Simulation summary

Calculations on BH3* on F-precovered Ru(0001), 11.8 F nm⁻² (in-plane cell area 1.02 nm²) with rev-vdW-DF2 yield a net Bader charge on the adsorbate of -0.03 e, a work function change on adsorption of 0.04 eV and a highest harmonic wavenumber of the adsorbate of 2151 cm-1.
With rev-vdW-DF2, we obtain for H_ad on Cp/Mo(110) with a Cp surface density of 1.7 nm⁻² (in-plane cell area 1.75 nm²) a net Bader charge on the adsorbate of -0.47 e, a work function change on adsorption of 0.04 eV and a highest harmonic wavenumber of the adsorbate of 1150 cm-1.